DFT results

[RPBE on r2SCAN geometries] ditantalum nitride [P-31m], substitutional Os impurity at the Ta site, rich limits set by the pure elements or spontaneous vacancies, ignoring other compounds (remark: not checked against measurements): dissolution energy of Os from bulk Os (Ta-rich) = 2.75 eV, dissolution energy of Os from bulk Os (N-rich) = 1.57 eV
[r2SCAN molecular dynamics] disilicon dinitride oxide, knocked-on nitrogen atom, sinoite structure, axes c < b < a, bonded to 3 Si, 200-atom cell at 0 K, kicked along [0.71 -0.33 1], 32° from pointing at a bonded neighbour, on a line that passes 0.9 Å from the Si atom 1.4 Å ahead, one trajectory after a recoil of 29.7 eV: PKA displacement at t = 292.04 fs = 5.18 angstrom